{"compound": "rock-salt hafnium monocarbide", "system": "substitutional N on the C site (N_{C}), 1-in-16 replacement", "method": "PET-MAD-S 1.6 (machine-learned potential)", "substitution energy [eV]": -2.30}
{"compound": "SnSi3(11-20)", "space_group": "P3m1", "system": "6.1 Å thick hydrogen-passivated film", "method": "LDA", "E_vac − E_CBM [eV]": 3.29}